First-principles data

At the r2SCAN meta-GGA level, HfZrTi₂As₂ (I4mm, #107) shows a formation energy of -1.04 eV atom⁻¹.
According to r2SCAN meta-GGA, BSe (R3̄m, #166) has a formation energy of -0.22 eV atom⁻¹.
At the r2SCAN meta-GGA level, LiAg7 (P4/mmm) shows a formation energy of -0.05 eV atom⁻¹.
According to r2SCAN meta-GGA, Cu6AlO8 (Immm) has a formation energy of -1.06 eV atom⁻¹.
According to r²SCANh, Ti7GeO16 (P1) has a formation energy of -3.16 eV atom⁻¹.
At the r²SCAN+U+rVV10 level, LiCrGeO₄ (P4₃22, #95) shows a formation energy of -2.25 eV atom⁻¹.
According to r2SCAN meta-GGA, YCu₂P₂ (P3̄m1, #164) has a formation energy of -0.84 eV atom⁻¹.
At the r²SCANh level, Mg₈Cd₈O₁₅Te (P1, #1) shows a formation energy of -1.84 eV atom⁻¹.
According to r2SCAN meta-GGA, SrPtGa (P213) has a formation energy of -0.92 eV atom⁻¹.
At the r²SCAN+rVV10 level, D03 TaW₃ shows a formation energy of -0.09 eV atom⁻¹.
According to r²SCAN+rVV10, SrSn3Se4 (R-3m) has a formation energy of -0.89 eV atom⁻¹.
At the r2SCAN meta-GGA level, LaMgGa3O7 (Cmm2) shows a formation energy of -2.49 eV atom⁻¹.
At the r²SCAN+U level, Ni16Sn15WO48 (R3) shows a formation energy of -1.62 eV atom⁻¹.
According to r²SCAN+D4, Zr₂AsTe₂ (R3̄m, #166) has a formation energy of -1.19 eV atom⁻¹.
At the optB86b-vdW level, ilmenite-type ZnTiO3 (R-3) shows a formation energy of -2.57 eV atom⁻¹. Experiment gives it a formation enthalpy of -309.1 kcal/mol, or -2.681 eV/atom (298 K).
At the r2SCAN meta-GGA level, CuAuSn (P6₃/mmc, #194) shows a formation energy of 0.18 eV atom⁻¹.